Compound & Space group & lab value & Functional & Remark & Result \\
\hline
Ba$_{2}$MnS$_{3}$ & Pnma, no. 62 & - & r²SCAN+rVV10 & - & upper limit of the phonon spectrum 322 cm-1; mean phonon frequency 162 cm-1; Debye temperature from the first moment of the phonon density of states 310 K; largest phonon band gap 10 cm-1; ZPE 30.1 meV per atom; gravimetric heat capacity at constant volume (298 K) 0.331 kJ/(kg K) \\
MnZrSnO6 & P42nm & - & r²SCAN+U & - & upper limit of the phonon spectrum 778 cm-1; mean phonon frequency 385 cm-1; Debye temperature from the first moment of the phonon density of states 739 K; largest phonon band gap 24 cm-1; ZPE 71.7 meV per atom; gravimetric heat capacity at constant volume (298 K) 0.460 kJ/(kg K) \\
NbV2O6 & P1 & - & r²SCAN+U & - & upper limit of the phonon spectrum 879 cm-1; maximum longitudinal phonon frequency at the Gamma point 873 cm-1; mean phonon frequency 396 cm-1; Debye temperature from the first moment of the phonon density of states 759 K; largest phonon band gap 0 cm-1; ZPE 73.6 meV per atom \\
CoF$_{12}$Ta$_{2}$ & P-1, no. 2 & - & r²SCAN+U+rVV10 & - & upper limit of the phonon spectrum 741 cm-1; maximum longitudinal phonon frequency at the Gamma point 739 cm-1; mean phonon frequency 298 cm-1; Debye temperature from the first moment of the phonon density of states 572 K; largest phonon band gap 111 cm-1; ZPE 55.4 meV per atom \\
GaO$_{4}$Ta & Pna2$_{1}$, no. 33 & - & r²SCAN & - & upper limit of the phonon spectrum 851 cm-1; maximum longitudinal phonon frequency at the Gamma point 851 cm-1; mean phonon frequency 383 cm-1; Debye temperature from the first moment of the phonon density of states 736 K; largest phonon band gap 0 cm-1; ZPE 71.3 meV per atom \\
BaSrMg2Si2 & P4mm & - & r²SCAN & may be too low, without LO-TO splitting & upper limit of the phonon spectrum 310 cm-1 \\
As$_{2}$LaP$_{3}$ & P2$_{1}$/m, no. 11 & - & r²SCAN & may be too low, without LO-TO splitting & upper limit of the phonon spectrum 469 cm-1 \\
Ba$_{3}$CaSn$_{2}$ & Ibam, no. 72 & - & r²SCAN & - & upper limit of the phonon spectrum 193 cm-1; mean phonon frequency 86 cm-1; Debye temperature from the first moment of the phonon density of states 164 K; largest phonon band gap 0 cm-1; ZPE 15.9 meV per atom; gravimetric heat capacity at constant volume (298 K) 0.213 kJ/(kg K) \\
CrFO$_{4}$P & C2/c, no. 15 & - & r²SCAN+U & may be too low, without LO-TO splitting & upper limit of the phonon spectrum 1088 cm-1 \\
Ca$_{2}$FeMnO$_{5}$ & Pnma, no. 62 & - & r²SCAN+U & - & upper limit of the phonon spectrum 764 cm-1; mean phonon frequency 332 cm-1; Debye temperature from the first moment of the phonon density of states 637 K; largest phonon band gap 28 cm-1; ZPE 61.7 meV per atom; gravimetric heat capacity at constant volume (298 K) 0.657 kJ/(kg K) \\
RbTlMgF4 & I4mm & - & r²SCAN & - & upper limit of the phonon spectrum 517 cm-1; maximum longitudinal phonon frequency at the Gamma point 517 cm-1; mean phonon frequency 207 cm-1; Debye temperature from the first moment of the phonon density of states 396 K; largest phonon band gap 0 cm-1; ZPE 38.4 meV per atom \\
Rb2MnSe2 & Ibam & - & r²SCAN+rVV10 & - & upper limit of the phonon spectrum 236 cm-1; maximum longitudinal phonon frequency at the Gamma point 236 cm-1; mean phonon frequency 110 cm-1; Debye temperature from the first moment of the phonon density of states 210 K; largest phonon band gap 29 cm-1; ZPE 20.4 meV per atom \\
BiO$_{4}$Te & C2/c, no. 15 & - & r²SCAN & has imaginary modes; may be too low, without LO-TO splitting & upper limit of the phonon spectrum 632 cm-1 \\
La$_{3}$O$_{16}$SrV$_{4}$ & P-4m2, no. 115 & - & r²SCAN & may be too low, without LO-TO splitting & upper limit of the phonon spectrum 882 cm-1 \\
C$_{8}$H$_{10}$K$_{2}$N$_{2}$Zn & C2/c, no. 15 & - & r²SCAN+rVV10 & - & upper limit of the phonon spectrum 3532 cm-1; maximum longitudinal phonon frequency at the Gamma point 3532 cm-1; mean phonon frequency 949 cm-1; Debye temperature from the first moment of the phonon density of states 1820 K; largest phonon band gap 1346 cm-1; ZPE 176.4 meV per atom \\
F$_{16}$Mn$_{7}$ & R-3, no. 148 & - & r²SCAN+U & - & upper limit of the phonon spectrum 592 cm-1; maximum longitudinal phonon frequency at the Gamma point 592 cm-1; mean phonon frequency 255 cm-1; Debye temperature from the first moment of the phonon density of states 488 K; largest phonon band gap 132 cm-1; ZPE 47.3 meV per atom \\
Cu$_{3}$O$_{12}$Sn$_{4}$ & Im-3, no. 204 & - & r²SCAN & has imaginary modes; may be too low, without LO-TO splitting & upper limit of the phonon spectrum 696 cm-1 \\
Mg$_{4}$N$_{12}$P$_{6}$S & I-43m, no. 217 & - & r²SCAN & - & upper limit of the phonon spectrum 1186 cm-1; maximum longitudinal phonon frequency at the Gamma point 1176 cm-1; mean phonon frequency 569 cm-1; Debye temperature from the first moment of the phonon density of states 1092 K; largest phonon band gap 49 cm-1; ZPE 105.9 meV per atom \\
Br$_{3}$Y & R-3, no. 148 & - & r²SCAN+rVV10 & - & upper limit of the phonon spectrum 247 cm-1; maximum longitudinal phonon frequency at the Gamma point 246 cm-1; mean phonon frequency 114 cm-1; Debye temperature from the first moment of the phonon density of states 219 K; largest phonon band gap 21 cm-1; ZPE 21.3 meV per atom \\
Ba3P14 & P21/c & - & r²SCAN & - & upper limit of the phonon spectrum 466 cm-1; mean phonon frequency 239 cm-1; Debye temperature from the first moment of the phonon density of states 458 K; largest phonon band gap 88 cm-1; ZPE 44.4 meV per atom; gravimetric heat capacity at constant volume (298 K) 0.436 kJ/(kg K) \\
Na2AuSb & Cmcm & - & r²SCAN+rVV10 & - & upper limit of the phonon spectrum 212 cm-1; maximum longitudinal phonon frequency at the Gamma point 211 cm-1; mean phonon frequency 111 cm-1; Debye temperature from the first moment of the phonon density of states 214 K; largest phonon band gap 0 cm-1; ZPE 20.7 meV per atom \\
CrIn$_{2}$S$_{4}$ & Imma, no. 74 & - & r²SCAN & may be too low, without LO-TO splitting & upper limit of the phonon spectrum 357 cm-1 \\
As$_{2}$Se$_{3}$ & C2/m, no. 12 & As2Se3 (amorphous): Debye temperature = 144 K (low-temperature limit) & r²SCAN+rVV10 & - & upper limit of the phonon spectrum 259 cm-1; maximum longitudinal phonon frequency at the Gamma point 255 cm-1; mean phonon frequency 134 cm-1; Debye temperature from the first moment of the phonon density of states 257 K; largest phonon band gap 0 cm-1; ZPE 24.9 meV per atom \\
Na$_{4}$O$_{5}$W & P-1, no. 2 & - & r²SCAN & - & upper limit of the phonon spectrum 799 cm-1; maximum longitudinal phonon frequency at the Gamma point 795 cm-1; mean phonon frequency 328 cm-1; Debye temperature from the first moment of the phonon density of states 629 K; largest phonon band gap 16 cm-1; ZPE 61.0 meV per atom \\